Cd₄S₅Zn (space group #44)
functional: DFT (PBE)
electron effective mass m*: 0.13 m_e

Al2PAs (space group R3m)
functional: WC
electron effective mass m*: 0.32 m_e

AlGa₂N₃ (space group #156)
functional: WC
electron effective mass m*: 0.19 m_e

LuO₄Ta (space group #115)
functional: DFT-LDA
remark: doubtful
electron effective mass m*: 0.62 m_e

delafossite AgN₂Ta, (112̄0) in-plane biaxial strain of +1%
functional: r2SCAN meta-GGA
electron effective mass m*: 0.36 m_e

O₄SnTe (space group #65)
functional: DFT-LDA
electron effective mass m*: 0.44 m_e

CO₈Si₃ (space group #12)
functional: optB86b-vdW
electron effective mass m*: 1.92 m_e

CdTe₄Zn₃ (space group #156), (0001) in-plane biaxial strain of -2.4%
functional: DFT (PBEsol)
electron effective mass m*: 0.08 m_e

GaInO₆Y₂ (space group #187)
functional: WC
electron effective mass m*: 0.37 m_e

Hf₄SSe₇ (space group #8), (100) in-plane biaxial strain of -1.2%
functional: LAK
remark: doubtful
electron effective mass m*: 0.45 m_e

Ca2SrTi3O9 (space group Amm2), -4.5% uniaxial strain along [100]
functional: DFT (PBEsol)
electron effective mass m*: 0.72 m_e

B₃GaN₃P (space group #156)
functional: PBE+D3(BJ)
remark: doubtful: the gap is so narrow that the bands may be inverted
electron effective mass m*: 0.90 m_e

Al₂Ge₂O₇ (space group #15)
functional: DFT (PBE)
electron effective mass m*: 0.38 m_e

GeSSe (space group Pc)
functional: GLLB-SC
electron effective mass m*: 0.70 m_e

Na2Hf3Cl8 (space group R3m), +4.5% biaxial strain in the (11-20) plane
functional: r2SCAN meta-GGA
electron effective mass m*: 1.11 m_e

O₆PbSrZr₂ (space group #121)
functional: revPBE
remark: doubtful
electron effective mass m*: 0.51 m_e

NaNbO2S (space group P4/mmm)
functional: DFT (PBE)
electron effective mass m*: 0.25 m_e

β-Ge₃N₄ (space group #176), uniaxially strained by +1.5% along [11̄00]
functional: DFT (PBE)
electron effective mass m*: 0.21 m_e

W4SeTe7 (space group P3m1)
functional: DFT (PBEsol)
remark: doubtful
electron effective mass m*: 0.46 m_e

Pb2P2O7 (space group P21/c)
functional: DFT (PBEsol)
electron effective mass m*: 0.83 m_e

FeGa₃ (space group #136), (001) in-plane biaxial strain of +1%
functional: DFT (PBE)
remark: doubtful
electron effective mass m*: 1.03 m_e

GaInO₃ (space group #8)
functional: PBE+D4
electron effective mass m*: 0.27 m_e

AlGa₄P₅ (space group #44)
functional: DFT (PBE)
remark: doubtful
electron effective mass m*: 0.34 m_e

Ge₂MgO₅Zr (space group #156), (0001) in-plane biaxial strain of -0.75%
functional: rVV10
remark: doubtful
electron effective mass m*: 0.73 m_e

S₉SeSn₅, two-dimensional (2D) nanosheet, under an in-plane biaxial strain of +1%
functional: DFT (PBEsol)
remark: doubtful
electron effective mass m*: 0.36 m_e

CdMgO₄Pb₂ (space group #6)
functional: mBJ
electron effective mass m*: 0.65 m_e

natrite (CNa₂O₃), (010) in-plane biaxial strain of +1%
functional: r2SCAN meta-GGA
electron effective mass m*: 0.62 m_e

Bi₄Pb₇Se₁₃ (space group #12)
functional: DFT-LDA
electron effective mass m*: 0.12 m_e

RuO4 (space group C2/c), at 2 GPa
functional: rev-vdW-DF2
electron effective mass m*: 2.58 m_e

Ge₄SSeTe₂ (space group #6)
functional: r²SCAN+rVV10
remark: doubtful
electron effective mass m*: 0.23 m_e

Al₂CaHfO₆ (space group #123)
functional: MS2
electron effective mass m*: 0.58 m_e

Mo₂Se₃Te (space group #156), uniaxially strained by -1% along [112̄0]
functional: PBE+D3(BJ)
remark: doubtful
electron effective mass m*: 0.53 m_e